Computed values

Crystal & Space group & System & Functional & Remark & Result \\
\hline
As$_2$Se$_2$S & C2/m & nickel at an interstitial site & r2SCAN+rVV10, against HSE06's band edges & - & donor depth below E$_c$ 0.66 eV; depth ΔE of the deepest defect level from the closer of E$_c$ and E$_v$ 0.45 eV \\
Al$_{17}$O$_{21}$N$_3$ & P1 & cobalt replacing aluminum & r2SCAN, against HSE06's band edges & - & donor depth below E$_c$ 4.70 eV; acceptor ionization energy ΔE$_A$ from the valence band edge 2.24 eV; depth ΔE of the deepest defect level from the closer of E$_c$ and E$_v$ 2.24 eV; defect luminescence band maximum 3.51 eV; classical capture barrier height in the configuration coordinate diagram 2.71 eV \\
SnGa$_5$La$_3$O$_{14}$ & P321 & copper at an interstitial site & r2SCAN, against HSE06's band edges & - & donor depth below E$_c$ 0.89 eV; depth ΔE of the deepest defect level from the closer of E$_c$ and E$_v$ 2.15 eV; acceptor ionization energy ΔE$_A$ from the valence band edge 4.29 eV \\
Ba$_3$SiS$_5$ & Pnma & carbon replacing sulfur & r2SCAN+rVV10, against HSE06's band edges & - & donor depth below E$_c$ 2.11 eV; acceptor ionization energy ΔE$_A$ from the valence band edge 2.04 eV; depth ΔE of the deepest defect level from the closer of E$_c$ and E$_v$ 1.78 eV \\
Cu2Nb8O21 & C2/m & interstitial K & r2SCAN, against HSE06's band edges & - & donor depth below E$_c$ 0.20 eV; depth ΔE of the deepest defect level from the closer of E$_c$ and E$_v$ 0.20 eV \\
TaZrN$_3$ & Pnma & niobium replacing zirconium & a hydrogen-like model (on r2SCAN's band mass) & a hydrogen-like estimate & donor depth below E$_c$ 0.03 eV; depth ΔE of the deepest defect level from the closer of E$_c$ and E$_v$ 0.03 eV \\
In$_2$Cu$_2$SeS$_3$ & C2 & chlorine at an interstitial site & r2SCAN, against HSE06's band edges & - & donor depth below E$_c$ 0.93 eV; acceptor ionization energy ΔE$_A$ from the valence band edge 0.98 eV; depth ΔE of the deepest defect level from the closer of E$_c$ and E$_v$ 0.16 eV \\
dilithium molybdate & R$\bar{3}$ & hydrogen at an interstitial site & r2SCAN, against HSE06's band edges & - & donor depth below E$_c$ 1.75 eV; depth ΔE of the deepest defect level from the closer of E$_c$ and E$_v$ 1.75 eV; acceptor ionization energy ΔE$_A$ from the valence band edge 5.23 eV; defect formation energy of the +1 hydrogen interstitial at the valence band edge with respect to gaseous H$_2$ -2.28 eV \\
keatite (silicon dioxide) & - & chromium replacing silicon & r2SCAN, against HSE06's band edges & - & donor depth below E$_c$ 5.49 eV; acceptor ionization energy ΔE$_A$ from the valence band edge 4.98 eV; depth ΔE of the deepest defect level from the closer of E$_c$ and E$_v$ 2.59 eV; defect luminescence band maximum 3.44 eV; classical capture barrier height in the configuration coordinate diagram 1.93 eV \\
Ta$_3$Bi$_7$O$_{18}$ & C2/m & vanadium replacing bismuth & r2SCAN, against HSE06's band edges & - & donor depth below E$_c$ 1.14 eV; acceptor ionization energy ΔE$_A$ from the valence band edge 2.40 eV; depth ΔE of the deepest defect level from the closer of E$_c$ and E$_v$ 1.62 eV \\
Bi4SeS5 & C2/m & interstitial Zn & a hydrogen-like model (on r2SCAN+rVV10's band mass) & a hydrogen-like estimate & donor depth below E$_c$ 0.00 eV; depth ΔE of the deepest defect level from the closer of E$_c$ and E$_v$ 0.00 eV \\
wurtzite cadmium(II) selenide & P6$_3$mc & copper at an interstitial site & a hydrogen-like model (on r2SCAN's band mass) & a hydrogen-like estimate & donor depth below E$_c$ 0.02 eV; depth ΔE of the deepest defect level from the closer of E$_c$ and E$_v$ 0.02 eV \\
barium digermanate & Cmce & sulfur at an interstitial site & r2SCAN, against HSE06's band edges & - & donor depth below E$_c$ 1.52 eV; depth ΔE of the deepest defect level from the closer of E$_c$ and E$_v$ 1.68 eV \\
Al$_2$YN$_3$ & Cmc2$_1$ & phosphorus at an interstitial site & r2SCAN, against HSE06's band edges & - & donor depth below E$_c$ 1.12 eV; acceptor ionization energy ΔE$_A$ from the valence band edge 2.27 eV; depth ΔE of the deepest defect level from the closer of E$_c$ and E$_v$ 1.54 eV \\
Bi14MoO24 & P1 & interstitial C & r2SCAN, against HSE06's band edges & - & donor depth below E$_c$ 1.05 eV; depth ΔE of the deepest defect level from the closer of E$_c$ and E$_v$ 1.31 eV \\
Zn$_2$Cd$_2$TeSe$_3$ & C2 & sodium replacing zinc & r2SCAN+rVV10, against HSE06's band edges & - & donor depth below E$_c$ 1.59 eV; acceptor ionization energy ΔE$_A$ from the valence band edge 0.18 eV; depth ΔE of the deepest defect level from the closer of E$_c$ and E$_v$ 0.18 eV \\
barium tetragermanate & P321 & copper replacing germanium & r2SCAN, against HSE06's band edges & - & donor depth below E$_c$ 4.16 eV; acceptor ionization energy ΔE$_A$ from the valence band edge 1.70 eV; depth ΔE of the deepest defect level from the closer of E$_c$ and E$_v$ 1.70 eV \\
PbCl2-type calcium difluoride & - & copper at an interstitial site & r2SCAN, against HSE06's band edges & - & donor depth below E$_c$ 2.95 eV; depth ΔE of the deepest defect level from the closer of E$_c$ and E$_v$ 3.53 eV; acceptor ionization energy ΔE$_A$ from the valence band edge 7.07 eV \\
Ag3AsS4 & Pmn21 & P on S's site & r2SCAN, against HSE06's band edges & - & donor depth below E$_c$ 1.07 eV; depth ΔE of the deepest defect level from the closer of E$_c$ and E$_v$ 0.50 eV; depth of the impurity acceptor level above the top of the valence band 1.11 eV \\
Ca$_3$SbBO$_3$ & P6$_3$/mmc & copper at an interstitial site & r2SCAN, against HSE06's band edges & - & donor depth below E$_c$ 0.96 eV; acceptor ionization energy ΔE$_A$ from the valence band edge 2.09 eV; depth ΔE of the deepest defect level from the closer of E$_c$ and E$_v$ 0.96 eV \\
PdSi$_{64}$ & P$\bar{4}$3m & nitrogen at an interstitial site & r2SCAN, against HSE06's band edges & - & donor depth below E$_c$ 0.13 eV; depth ΔE of the deepest defect level from the closer of E$_c$ and E$_v$ 0.13 eV \\
beta-bismuth orthotantalate & - & bromine at an interstitial site & r2SCAN, against HSE06's band edges & - & donor depth below E$_c$ 2.68 eV; acceptor ionization energy ΔE$_A$ from the valence band edge 1.49 eV; depth ΔE of the deepest defect level from the closer of E$_c$ and E$_v$ 1.49 eV \\
RhBO3 & R-3c & interstitial Cu & r2SCAN, against HSE06's band edges & - & donor depth below E$_c$ 1.05 eV; depth ΔE of the deepest defect level from the closer of E$_c$ and E$_v$ 1.05 eV; acceptor ionization energy ΔE$_A$ from the valence band edge 2.59 eV \\
chalcopyrite ZnGeP2 & I-42d & Zn vacancy & r2SCAN, against HSE06's band edges & - & donor depth below E$_c$ 1.52 eV; acceptor ionization energy ΔE$_A$ from the valence band edge 0.37 eV; depth ΔE of the deepest defect level from the closer of E$_c$ and E$_v$ 0.37 eV \\